First-principles data

1. substitutional Fe on the Zr site in freestanding 1T-ZrS₂ monolayer: r²SCAN+rVV10 + spin-orbit coupling (remark: one charge is never the lowest in HSE06 (negative U); such values missed their lab check) (+1/0) defect level above the top of the valence band 0.10 eV, (+1/0) defect level below the bottom of the conduction band 1.39 eV, absolute (+1/0) transition level (vacuum level = 0) -6.66 eV, (0/-1) defect level above the top of the valence band 0.53 eV, (0/-1) defect level below the bottom of the conduction band 0.96 eV, absolute (0/-1) transition level (vacuum level = 0) -6.22 eV